Calculated properties

crystal	space group	functional	remark	result
DyErCu2O2Se2	No. 99	HSE06 hybrid DFT	4f levels left out	computed least direct gap 2.37 eV
C12H11Cl2N3Zn	P-1	r²SCAN+rVV10	-	computed least direct gap 1.53 eV
phosphorus(III) oxide (P2O3)	No. 14	r²SCAN+rVV10	-	computed least direct gap 3.91 eV
CsCa(NO2)3	No. 146	HSE06 hybrid DFT	-	computed least direct gap 4.72 eV; computed band gap with spin-orbit coupling 4.65 eV
Mn(dca)2 (MnC4N6)	No. 58	HSE06 hybrid DFT	-	computed least direct gap 4.91 eV
C4H12FeN10S4	No. 2	HSE06 hybrid DFT	-	computed least direct gap 3.90 eV; computed band gap with spin-orbit coupling 3.90 eV
Cu2ZnSiSe2S2	No. 42	HSE06 hybrid DFT	-	computed least direct gap 1.99 eV; computed band gap with spin-orbit coupling 1.98 eV
Rb2LiTiF6	Immm	HSE06 hybrid DFT	-	computed least direct gap 3.24 eV
tetragonal caesium tin bromide	-	r²SCAN+rVV10	-	computed least direct gap 0.65 eV; computed band gap with spin-orbit coupling 0.41 eV
Lu2NCl3	C2/m	HSE06 hybrid DFT	-	computed least direct gap 3.82 eV; computed band gap with spin-orbit coupling 3.11 eV
K3Na3ScCl8	No. 166	HSE06 hybrid DFT	-	computed least direct gap 1.73 eV
CuCrAsO6	No. 102	r²SCAN+U	-	computed least direct gap 0.35 eV